crystal	case	functional	remark	n-type Schottky barrier shift at the top interface with respect to the stoichiometric case [eV]
a shorted capacitor of polar (Pca21) Hf0.5Zr0.5O2 (001) between Ti-ended TiN(111) electrodes	8 cation planes thick, ordered alloy, rock-salt TiN strained to fit the film, abrupt single-domain model, polarization counted from cubic fluorite, with Nb in place of all the outermost cations and 1/2 O added for each outermost cation at its top interface, polarized away from the top interface	TASK on r2SCAN+rVV10 geometries	not checked against measurements; the film became distorted at an interface; the reference film became distorted at an interface	0.78